Simulation summary

Compound  Space group  Case  experimental value  Theory  Result
trigonal HgZn2S3  P3m1  -  -  DFT-PBEsol  elastic Debye temperature θ_D 259.0 K
niccolite (nickel arsenide)  -  at p = 8 GPa  -  DFT-PBEsol  elastic Debye temperature θ_D 377.3 K
WVC2  P-6m2  -  -  DFT-PBEsol  elastic Debye temperature θ_D 674.0 K
BeCdSSe  P3m1  -  -  DFT-PBEsol  elastic Debye temperature θ_D 282.7 K
trigonal HfMoSi  P3m1  -  -  DFT-r2SCAN  elastic Debye temperature θ_D 272.2 K
hexagonal HfMoN2  P-6m2  -  -  DFT-PBEsol  elastic Debye temperature θ_D 508.6 K
tetragonal IrCu  P4/mmm  -  -  DFT-PBEsol  elastic Debye temperature θ_D 322.6 K
tetragonal TiMoGe2  P4mm  -  -  DFT-PBEsol  elastic Debye temperature θ_D 455.0 K
trigonal TiMo2  P-3m1  -  -  DFT (LDA)  elastic Debye temperature θ_D 395.7 K
altaite (lead telluride)  -  -  Debye temperature 136 K (from elastic constants, ultrasonic wave velocity)  DFT-PBEsol  elastic Debye temperature θ_D 186.1 K
tetragonal CuRhAl2  P4/mmm  -  -  DFT-PBEsol  elastic Debye temperature θ_D 418.3 K
InGaP2  P3m1  -  -  DFT-PBEsol  elastic Debye temperature θ_D 345.4 K
cubic ordered CsI0.75Cl0.25  Im-3m  -  -  DFT-PBEsol  elastic Debye temperature θ_D 126.8 K; harmonic average of the effective mass of holes over crystal directions 0.773 m0
cubic gold  Fm-3m  -  Debye temperature 164 K (calorimetric)  DFT-r2SCAN  elastic Debye temperature θ_D 129.4 K
tetragonal HfNbC2  P4/mmm  -  -  DFT-r2SCAN  elastic Debye temperature θ_D 644.4 K
trigonal ordered Ga0.5Al0.5P  P3m1  -  -  DFT-PBEsol  elastic Debye temperature θ_D 465.8 K
tetragonal BeHgS2  P-4m2  -  -  DFT-PBEsol  elastic Debye temperature θ_D 286.1 K
VNbCN  P3m1  -  -  DFT-PBEsol  elastic Debye temperature θ_D 717.8 K
trigonal WAlN2  P3m1  -  -  DFT-PBEsol  elastic Debye temperature θ_D 507.3 K
cubic AuGa2  Fm-3m  constrained to the PtGa2 lattice  unstrained AuGa2 (Fm-3m): Debye temperature 140 K (from 197Au recoil-free fraction, Mössbauer recoil-free fraction)  DFT-r2SCAN  elastic Debye temperature θ_D 170.2 K
hexagonal MgTi3B8  P6/mmm  -  -  DFT-PBEsol  elastic Debye temperature θ_D 1206 K
cubic ordered Cs0.75Li0.25F  Pm-3m  -  -  DFT-PBEsol  elastic Debye temperature θ_D 197.2 K
tetragonal TiNbCAs  P4/mmm  -  -  r²SCAN+D3(BJ)  elastic Debye temperature θ_D 565.4 K
tetragonal ordered Cs0.5Rb0.5I  P4/mmm  -  -  DFT (LDA)  elastic Debye temperature θ_D 107.5 K; RbI–CsI mixing energy (Fm-3m endmembers as reference) 10.79 meV atom⁻¹